Within r²SCAN molecular dynamics, a struck Ga lattice atom in ordered In0.5Ga0.5As (CuAu-ordered zinc blende structure, bonded to 4 As, 144-atom cell at 0 K, kicked about 3° off [100], 51° from pointing at a bonded neighbour, on a line that passes 1.9 Å from the As atom 4.5 Å ahead) (remark: not checked against measurements) is found to have a threshold displacement energy (for any lasting damage) of 16.4 eV and a threshold displacement energy (for a Frenkel pair, not necessarily of the struck atom) of 16.4 eV.
A struck Sb lattice atom in GaSb in F-43m, #216 (bonded to 4 Ga, 144-atom cell at 0 K, kicked about 3° off [111], 68° from pointing at a bonded neighbour, on a line that passes 2.3 Å from the Ga atom 4.5 Å ahead) was studied in r²SCAN molecular dynamics (remark: not checked against measurements; may depend on what counts as a vacant site), where its threshold displacement energy (for a Frenkel pair, not necessarily of the struck atom) equals 13.7 eV.
Within r²SCAN molecular dynamics, a struck N lattice atom in Si2N2O (sinoite structure, axes c < b < a, bonded to 3 Si, 200-atom cell at 0 K, kicked along [-0.36 -1 0.1], 69° from pointing at a bonded neighbour, on a line that passes 0.2 Å from the O atom 4.1 Å ahead) (remark: this method missed its lab check in oxides) is found to have a threshold displacement energy (for any lasting damage) of 16.4 eV and a threshold displacement energy (for a Frenkel pair, not necessarily of the struck atom) of 16.4 eV.
A recoiling Te atom in Sb2Te3 (tetradymite structure, bonded to 3 Sb, 140-atom cell at 0 K, at r2SCAN+rVV10's lattice, kicked along [0.68 -1 0.32 0.05], 28° from pointing at a bonded neighbour, on a line that passes 1.2 Å from the Te atom 4.1 Å ahead) was studied in r²SCAN molecular dynamics (remark: not checked against measurements), where its threshold displacement energy (for any lasting damage) equals 18.0 eV and its threshold displacement energy (for a Frenkel pair, not necessarily of the struck atom) equals 18.0 eV.
A recoiling Ga atom in GaN in P63mc (wurtzite structure, bonded to 4 N, 192-atom cell at 0 K, kicked about 3° off [000-1], 69° from pointing at a bonded neighbour, on a line that passes 0.2 Å from the N atom 3.2 Å ahead) was studied in r²SCAN molecular dynamics (remark: not checked against measurements; an atom ends near the limit at which its site counts as vacant), where its threshold displacement energy (for a Frenkel pair, not necessarily of the struck atom) equals 49.1 eV.
A recoiling Mg atom in MgO in Fm-3m (bonded to 6 O, 184-atom cell at 0 K, kicked along [-1 -0.88 -0.23], 42° from pointing at a bonded neighbour, on a line that passes 0.6 Å from the Mg atom 2.9 Å ahead) was studied in RPBE molecular dynamics (remark: the same calculation in r2SCAN missed its lab check in oxides), where its threshold displacement energy (for any lasting damage) equals 44.8 eV.